First-principles data

With PET-MAD-S 1.6+D3(BJ) (machine-learned potential), we obtain for SrPdF6 in R-3 an atomic volume of 14.7 A^3/atom.
With r²SCAN, we obtain for HfTiAuCu in P4mm, No. 99 an atomic volume of 16.7 A^3/atom.